Calculated properties

2H-niobium(IV) sulfide, under biaxial strain of +2.4% in the (0001) plane by r2SCAN+D3(BJ) → minimum optical phonon frequency ω_min at the Γ point (imaginary modes negative) 33.78 cm⁻¹